{"compound": "lithiated spinel LiTiO2", "system": "u: 5.5, j: 0.1, bands: r2scan, kelvin: 600", "method": "r²SCAN+DMFT on the frontier bands at 600 K with U = 5.5 eV and J = 0.1 eV, paramagnetic", "paramagnet's gap by DMFT on the frontier bands [eV]": 1.9, "paramagnet's lasting local moment along one axis by DMFT on the frontier bands [μB]": 1}